Compound; Space group; Theory; Remark; Mixing energy relative to InN and AlN in the Fm-3m structure [meV atom⁻¹]
AlIn3N4; Pm-3m; PBEsol; doubtful: the cell and its end members may not have kept one structure; 185.3
tetragonal AlInN2; P4/mmm, no. 123; rSCAN; -; 323.1